First-principles data

At the r2SCAN+rVV10 level, the reaction Ta(NMe2)5 → Ta(NMe2)4* + NMe2* (Ta(NMe2)5 = pentakis(dimethylamido)tantalum) on bare cobalt(0001) (slab cell with a surface area of 0.84 nm²) (remark: crowded by its periodic images) shows a Bader charge of the reacting Co atom at the transition state of 0.02 e, a Bader charge of the reacting Ta atom at the transition state of 2.36 e and a Bader charge of the reacting N atom at the transition state of -1.17 e.
According to r2SCAN+rVV10, the reaction C6H6N* + H* → aniline at a full inhibitor layer of aniline (bound by aniline + OH* → C6H6N* + H2O; 3.6 per nm²) on w-CoO(0001) with a bridging OH density of 5.7 × 10¹⁴ cm⁻² (Co native oxide model) (slab cell with a surface area of 1.40 nm²) has a Bader charge of the reacting Co atom at the transition state of 1.24 e, a Bader charge of the reacting O atom at the transition state of -1.24 e, a Bader charge of the reacting H atom at the transition state of 0.55 e and a Bader charge of the reacting N atom at the transition state of -1.23 e.